AlAs, neutral Al monovacancy, periodic cell with 32 atoms | HSE06+D3(BJ) (remark: doubtful: the moment doesn't fit the electron count, so bands are partly filled on this k-mesh) | calculated max. energy gap near EF 1.532 eV | calculated gap between the highest occupied and lowest unoccupied levels 0.000 eV | net spin magnetic moment per cell 0.750 μB | highest spin magnetic moment among all atomic sites 0.082 μB [experiment: undoped AlAs (F-43m): band gap 2.17 eV (300 K, indirect)]
TiRu2GeO8 in Immm, no. 71 | DFT (PBE) | average volume per atom 10.6 Å³/atom
InS in P-6m2, sheet, 1 layer | r²SCAN+D3(BJ) | electron affinity χ 4.33 eV
LuOs3B2 in P6/mmm, Ru substituting for Os, 1 in 18 | r²SCAN+SOC | density of states N(E) averaged over approximately EF ± 0.4 eV 0.545 states/eV per atom
B2 CoAl in Pm-3m, no. 221 | DFT (r2SCAN) | density of states N(E) averaged over approximately EF ± 0.4 eV 0.366 states/eV per atom
AuSn, (10-10)-oriented film, ~8 Å thick | DFT (PBE) | density of states N(E) averaged over approximately EF ± 0.2 eV 0.491 states/eV per atom
Ni2SbTe2 in P63/mmc | DFT (PBEsol) (remark: doubtful: it includes the strain energy of another functional's geometry) | formation energy from the elements -0.17 eV atom⁻¹
Cd5S3SeTe in R3m, (11-20) surface, 4.2 Å film | DFT (PBEsol) | γ_surf 0.28 J/m^2
ordered Ge0.25Si0.75O2 in Immm, no. 71, neutral antisite Ge on the Si sublattice (site 2 of 2), 48 atoms per supercell, pure elements as reference | DFT (r2SCAN) | formation enthalpy 3.32 eV
Li3As in Pm-3m, no. 221 | RPBE | density of states N(E) averaged over approximately EF ± 0.2 eV 0.459 states/eV per atom
hexagonal perovskite RbNiCl3, neutral Ni monovacancy, periodic cell with 30 atoms | DFT (r2SCAN) | average outward breathing displacement of the defect's nearest neighbours 0.167 angstrom | largest displacement of a host atom 0.235 angstrom
TiCoNi2Al2 in Amm2, no. 38 | r²SCAN+rVV10 | density of states N(E) averaged over approximately EF ± 0.2 eV 0.596 states/eV per atom